Calculated properties

crystal, space group, case, functional, result
BaY2S2, I4/mmm, -, r²SCAN, theoretical bandgap 0.00 eV
MnTiTe4, "P-3m1, trigonal", +3% biaxial strain in the (0001) plane, rev-vdW-DF2, lattice constant a 3.877 Å; cell length c 12.21 Å; ρ_calc 6.404 g cm⁻³; mean distance to the closest neighbouring atom 2.735 Å; shortest center-to-vertex distance in the Ti coordination polyhedron 2.790 Å; maximum distance from Ti to its first-shell neighbors 2.790 Å